We ran r2SCAN+rVV10 on ordered TlI0.25Cl0.75 (R3m, no. 160) and found that its volume is 33.4 Å³/atom. When layered hexagonal MgMoN2 is calculated with r²SCAN, the compression modulus is 256 GPa. We ran r2SCAN+U on lithium gadolinium double tungstate (P-1, no. 2) (remark: the magnetic order is undecided) and found that its largest atomic magnetic moment is 6.87 μ_B, its magnetisation μ0M is 0.53 T and its energy of the lowest non-ferromagnetic order relative to the ferromagnetic state is 0.0 meV per magnetic atom. We ran r²SCAN on europium oxide fluoride (P4/nmm, no. 129) and found that its largest atomic magnetic moment is 5.96 μ_B, its magnetisation μ0M is 1.64 T and its energy of the lowest non-ferromagnetic order relative to the ferromagnetic state is 0.0 meV per magnetic atom.